r²SCAN gives Y2ZnSi2 [Immm] an E_f of -0.69 eV/atom.